Computed values

| compound | symmetry | case | method | remark | result |
|---|---|---|---|---|---|
| gaseous GeS | - | name: germanium monosulfide | ωB97M-V without VV10//ωB97X-D3(BJ) | - | dipole moment 2.37 D |
| HfO₂ (hafnium dioxide) | Pca2₁ | Ta-for-Hf substitution (Ta_Hf), net magnetization 0 μB (q = +1), 1 μB (q = 0) | r2SCAN meta-GGA | this method missed its lab check | transition level above valence band (+1/0) 3.95 eV; transition level below conduction band (+1/0) 0.98 eV |
| Al-decorated Mo(110)–bcc Ta(110) coincidence interface | - | one solute atom per 0.63 nm², with Ta strained 1.1% and 1.1% to fit a 9:8 surface-cell match at 19.5° rotation | r2SCAN meta-GGA | not checked against measurements; an idealized interface, with no sites tried inside the Ta; an atom of the conductor has entered the other material | free-surface segregation energy from a substitutional site in bulk Mo (negative if bound) (solute on the Mo fracture surface) -0.87 eV |
| gas-phase reaction AlMe2Cl → AlMeCl + Me | - | - | a collision-limit estimate on CCSD(T)//PBE0-D3(BJ) | not checked against measurements | log10 of an upper bound on the high-pressure rate constant in s⁻¹ (200 °C) -20.1; log10 of an upper bound on the high-pressure rate constant in s⁻¹ (300 °C) -13.4; log10 of an upper bound on the high-pressure rate constant in s⁻¹ (400 °C) -8.8 |
| C₂H₆_ad → 2 CH₃_ad on Rh(211) | - | - | rev-vdW-DF2 | - | C-C distance in the transition state (breaking bond) 2.01 Å; magnitude of the transition state's imaginary frequency (rigid slab) 562 cm-1; net Bader charge on the adsorbate in the transition state -0.04 e; zero-point correction to the forward barrier -0.10 eV |
| SiHBr(a) → SiH(a) + Br(a) on the Si-terminated (112) face of the tetragonal polymorph of MoSi₂ | - | - | optB88-vdW//rev-vdW-DF2 | not checked against measurements; the surface itself rearranges | reaction energy (each species adsorbed separately) -0.26 eV |
| silicon-I | - | Sn-Si pair (Sn_Si–Siᵢ), charge +1, spin 1/2, about Cs symmetry, nucleus: Sn with 5 Si at 2.52 to 2.68 Å, part of the defect, 2.68 Å from the atom with the most spin | HSE06 hybrid DFT | this charge is never the stable one; rough, as it's sensitive to the k-mesh; the isotropic part lacks core polarization | principal ¹¹⁹Sn hyperfine value (smallest in size) -9.41 MHz; principal ¹¹⁹Sn hyperfine value (middle in size) -10.7 MHz; principal ¹¹⁹Sn hyperfine value (largest in size) -21.8 MHz |
| a-In–Ga–Zn–O with cation ratio In:Ga:Zn = 5:1:6 | - | O atom (bonded to 4 In; 3.18 Å from the defect) at an O vacancy (charge 0; the missing O was bonded to 2 In and 2 Zn; nearest metals In at 1.4 Å, Zn at 2.2 Å, Zn at 2.6 Å, Zn at 2.6 Å and In at 2.7 Å) | HSE06 on r²SCAN geometries | such values missed their lab check; a learned potential made the glass | quadrupole coupling C_Q of ¹⁷O 4.08 MHz |
| heavily doped GaAs (F-43m) with 3.12% substitution of Ga by Zn ([Zn] = 6.9×10²⁰ cm⁻³) | - | neutral dopants in a periodic supercell, undoped r2SCAN lattice parameters, without SOC | LAK on r²SCAN geometries | not checked against measurements | Fermi level below the valence band edge (undoped host with as many holes in rigid bands) 0.222 eV; density of states at the Fermi level (undoped host with as many holes in rigid bands) 4.9e+21 per eV per cm³ |
| TiO₂:Be,H (rutile, 1 Be_Ti + 2 H_i in 16 f.u.) | - | lowest in energy of the arrangements tried, cell shape and volume relaxed, space group P1 | r²SCAN+rVV10 | not checked against measurements; the rutile cell is partly reconstructed; the rutile cell can't hold a distortion that may lower it | effective coordination number of Be 3.8; largest displacement of Be from its ideal site 1.62 Å; largest displacement of O from its ideal site 0.28 Å; mean bond length of H 0.982 Å; shortest bond of H 0.978 Å; effective coordination number of H 1 |
| Ru(0001) surface with a monolayer of hydrogen adsorbed at fcc hollow sites | - | surface Ru atom (bonded to 3 H and 9 Ru, and to C of the adsorbate; 0.7 Å above the adsorbate-free surface's top heavy atom) beside intact adsorbed 1,3-dimethylimidazol-2-ylidene, surface coverage 0.99 nm⁻² | PBEsol ΔSCF on r²SCAN+rVV10 geometries | its lab check passed, but had no case like this; at best metastable, as a reacted form is lower | core-level Ru 3d5/2 binding energy (from the Fermi level, calibrated to one measured line) 279.91 eV; core-level Ru 3d5/2 binding-energy shift (relative to the substrate's own line) -0.08 eV |
| aqueous Ge(OH)₃-H + OH⁻ reaction (Ge-H bond broken) | - | 3 added explicit waters, c(etchant) = 1 mol/L, along the associative path | PBE0-D3(BJ)/SMD//B3LYP-D4 | this method missed its lab check | Gibbs energy of the product complex relative to the separated reactants (25 °C) -7.9 kJ/mol |